Simulation summary

ScNbSi [P4/nmm]
functional: DFT-r2SCAN
density: 4.93 g/cm³

Tl2SrSnCl6 [R3], 119Sn Mössbauer spectrum
functional: r2SCAN+rVV10
isomer shift against CaSnO3 or SnO2 (Sn): 4.27 mm/s
quadrupole splitting (Sn): 0.03 mm/s
field gradient Vzz (Sn): -0.33 ×10²¹ V/m²
field gradient's asymmetry (Sn): 0.00

La3Al2CrO9 [P-3m1]
functional: r2SCAN+U
electron density of states mass: 0.94 m_e
effective density of conduction states at 300 K: 2.3e+19 per cm³
distance to the next conduction band of its spin: 0.00 eV
hole mass: 5.9 m_e
hole density of states mass: 11 m_e
effective density of valence states at 300 K: 9.4e+20 per cm³

Ba2Ni3N2 [Aea2]
functional: DFT-r2SCAN
formation energy: -0.49 eV/atom

ZrPt5Ga [P4/mmm]
functional: DFT-r2SCAN
nearest neighbours (Pt–Ga): 2.54 Å
nearest neighbours (Zr–Pt): 2.83 Å

AgGa(SO4)2 [C2/m]
functional: r2SCAN + spin-orbit coupling
valence spin splitting: 0.00 meV
valence spin splitting coefficient α: 0.00 eV Å
conduction spin splitting: 0.00 meV
conduction spin splitting coefficient α: 0.00 eV Å

MoNiPt6 [P4/mmm]
functional: DFT-r2SCAN
plasma frequency: 3.05 eV
rms Fermi velocity: 2.38 ×10⁵ m/s
resistivity times mean free path: 15.3 ×10⁻¹⁶ Ω m²
lowest plasma frequency: 2.37 eV
highest plasma frequency: 3.34 eV
resistivity times mean free path along best axis: 12.9 ×10⁻¹⁶ Ω m²

ZrPd2Pt5 [I4/mmm]
functional: DFT-r2SCAN
quadrupole coupling size (Pd): 19.0 MHz
highest NQR line (Pd): 5.69 MHz

Ti2InSb3 [P-4m2]
functional: DFT-r2SCAN
bulk modulus: 87 GPa

Zr3Mn8In [P3m1]
functional: DFT-r2SCAN
elastic constant (C11): 170 GPa
elastic constant (C12): 30.3 GPa
elastic constant (C13): 27.4 GPa
elastic constant (C33): 184 GPa
elastic constant (C44): 58.1 GPa
elastic constant (C14): 3.6 GPa

Pd3Zn4 [R-3m]
functional: DFT-r2SCAN
calculated band gap: 0.00 eV

BeGeN2 [Pna2_1]
functional: DFT-r2SCAN
hole mass (along b): 0.80 m_e
hole mass (along a): 1.8 m_e
hole mass (along c): 1.9 m_e